Task: estimate the r2SCAN shifted to the HSE06 gap result for ilmenite AgSbO3.
Answer: refractive index at long wavelengths 2.01, electronic permittivity 4.02, refractive index at 589 nm 2.08, birefringence at long wavelengths 0.003, birefringence at 589 nm 0.028 and onset of direct absorption at 1 per μm 2.44 eV